First-principles data

Formula; System; Functional; Remark; Minimum bond distance r_min(Si–O) [Å]; Largest bonded Si–O distance [Å]; Si–O bond length to the adsorbate [Å]
a-SiO2 functionalized with OH at 4.1 groups/nm²; "surface Si atom (bonded to 3 O, and to O of the adsorbate; 1.3 Å below the adsorbate-free surface's top heavy atom) beside reacted benzaldehyde (inserted into a surface Si-O bond), surface coverage 0.69 nm⁻²"; r2SCAN+rVV10; "one small patch, and a learned potential made the glass; the surface is metastable, as it has a lower form; other products may be lower"; 1.59; 1.64; 1.64